Simulation summary

| Formula | Symmetry | Case | Method | Remark | Substitution energy [eV] |
|---|---|---|---|---|---|
| NiAs-type TiSe | P6<sub>3</sub>/mmc | I at the Se position (ISe), 1 out of 18 | r2SCAN+SOC | doubtful: it includes the strain energy of another functional's geometry | 2.37 |
| Cu<sub>2</sub>YCa<sub>2</sub> | P4/mbm | Co at the Cu position (CoCu), 1 out of 12 | vdW-DF-C09 | doubtful: it includes the strain energy of another functional's geometry | 0.56 |
| GaTi<sub>2</sub>N | P6<sub>3</sub>/mmc | Mn at the Ti position (MnTi), 1 out of 16 | DFT-HSE06 | - | 2.08 |
| Al<sub>3</sub>GaPd<sub>4</sub>La<sub>2</sub> | C222 | K at the La position (KLa), 1 out of 6 | DFT-r2SCAN | - | 2.45 |
| hexagonal perovskite Nb<sub>4</sub>Ba<sub>5</sub>O<sub>15</sub> | - | Ta at the Nb position (TaNb) (3-fold site), 1 out of 4 | DFT-PBEsol | - | -0.36 |
| stannite-type HgCu<sub>2</sub>GeS<sub>4</sub> | - | Te at the S position (TeS), 1 out of 16 | optB86b-vdW | doubtful: it includes the strain energy of another functional's geometry | 0.95 |
| Ti<sub>2</sub>ScLiO<sub>6</sub> | Pmc2<sub>1</sub> | Mg at the Li position (MgLi), 1 out of 4 | DFT-PBEsol | - | 0.31 |
| LuSBr | Pmmn | As at the S position (AsS), 1 out of 8 | r2SCAN+D3(BJ) | - | 3.59 |
| V3MnIr4 | Cmmm | Co substituting for Ir (site 2 of 2), 1 in 16 | DFT-r2SCAN | doubtful | 1.00 |
| BaSrSn$_2$Se$_4$ (barium strontium tin selenide) | No. 10 | Bi on the Sn site (site 1 of 2), site fraction 1/8 | DFT-r2SCAN | doubtful: it includes the strain energy of another functional's geometry | 1.05 |
| SnAlV<sub>6</sub> | Pm-3 | In at the Al position (In<sub>Al</sub>), 1 out of 4 | optB86b-vdW | doubtful: it includes the strain energy of another functional's geometry | 0.90 |
| Na2SnF6 | P-31m | Mg substituting for Na, 1 in 6 | SevenNet-0 (machine-learned potential) | - | -0.70 |
| Mn3FeB4 | Pm | Cu substituting for Fe, 1 in 4 | SevenNet-0 (machine-learned potential) | - | 1.51 |
| Sc<sub>6</sub>Y<sub>2</sub>O | Fm-3m | B at the O position (BO), 1 out of 4 | DFT-HSE06 | doubtful: it includes the strain energy of another functional's geometry | 4.76 |
| ZnAu<sub>4</sub>PdMg<sub>2</sub> | P4/mmm | Hg at the Au position (HgAu), 1 out of 16 | TM | doubtful: it includes the strain energy of another functional's geometry | 0.39 |
| ZnMgS<sub>2</sub> | P-4m2 | Cl at the S position (ClS), biaxial ε<sub>∥</sub> = +1.5% on (001), doping level 1/16 | DFT-PBEsol | - | 1.36 |